First-principles data

HfNbO₆Sr₂ [P4/mmm, #123]; DFT (PBEsol); bulk modulus B: 179 GPa
CuAu-ordered GaInP2 [P-4m2]; PET-OMAD-S (machine-learned potential); bulk modulus B: 71 GPa
Fe₃Ta [Fm3̄m, #225]; WC; bulk modulus B: 232 GPa
In2AsSb [P-4m2]; DFT (PBEsol); bulk modulus B: 48 GPa
Ag₂BiS₃ [P2₁/c, #14]; PET-OMat-S (machine-learned potential); bulk modulus B: 36 GPa
HfWO5 [Pm]; PET-OMat-S (machine-learned potential); bulk modulus B: 118 GPa
Ga3PNSb [P3m1]; PET-OMAD-S (machine-learned potential); bulk modulus B: 76 GPa
Na3CuCl4 [P-43m]; MACE-MPA-0 (machine-learned potential); bulk modulus B: 23 GPa
Na [Im-3m]; optB86b-vdW; bulk modulus B: 8 GPa [measured: bulk modulus 6.4 GPa (298 K, isothermal)]
fcc Ru; r2SCAN meta-GGA; bulk modulus B: 333 GPa [measured: Ru (P63/mmc): bulk modulus 310.6 GPa (single crystal, 298 K, Reuss value from single-crystal elastic constants)]
AsCaPPd₂ [P4mm, #99]; SevenNet-l3i5 (machine-learned potential); bulk modulus B: 99 GPa
Mn₃O₆Te [R3, #146]; PET-OMat-S (machine-learned potential); bulk modulus B: 129 GPa
VNbMo2O10 [P4mm]; CHGNet 0.3.0 (machine-learned potential) (remark: doubtful: it relaxed to a cell whose proportions differ from the given one's by over 8%); bulk modulus B: 59 GPa
Ge₂PdPt₃Si₂ [Pm, #6]; PET-OMAD-S (machine-learned potential); bulk modulus B: 166 GPa
AlIrTa₂ [Pmmm, #47]; PET-OMat-S (machine-learned potential); bulk modulus B: 205 GPa
Si₄TiW [Amm2, #38]; PET-MAD-S 1.6 (machine-learned potential); bulk modulus B: 159 GPa